DFT results

formula & system & functional & remark & result \\
\hline
amorphous InGaZnO4 of low density (4.75 g/cm³) & O atom (neighbours Ga at 1.81 Å (which has 4 O), In at 2.12 Å (6 O), In at 2.15 Å (6 O); 1.58 Å from the defect) at an O vacancy (charge +2; the missing O was bonded to 3 In and 1 Ga; nearest metals In at 2.0 Å, Ga at 2.2 Å, In at 2.4 Å, In at 2.8 Å and Zn at 3.5 Å) & HSE06 on r2SCAN geometries & such values missed their lab check; a learned potential made the glass & ¹⁷O quadrupole coupling constant (C_Q) 5.49 MHz; quadrupole asymmetry parameter η 0.32 \\
NH$_{2}$/NH-terminated amorphous Si$_{3}$N$_{4}$ (4.3 NH$_{2}$/nm², 4.3 NH/nm²) & reaction N-H* + Hf(NMe2)4 → N-Hf(NMe2)3* + HNMe2 (Hf(NMe2)4 = tetrakis(dimethylamido)hafnium) at a full inhibitor layer of butyltrihydroxysilane (bound by Si(nBu)(OH)3 + NH2* → SiC4H11O3* + NH3; 3.4 per nm²), in-plane cell area 1.16 nm² & r2SCAN+rVV10 & not checked against measurements; from a constrained structure, not a true saddle; its edge-sharing tetrahedra may be unusually reactive; one patch of a glass that a learned potential made; the slab has a lower form & E$_{TS}$ − E(separated reactants) 5.96 eV; activation barrier relative to the adsorbed state 6.76 eV; change in transition-state energy due to the inhibitor (inhibited − uninhibited, most favorable site on each) 6.87 eV \\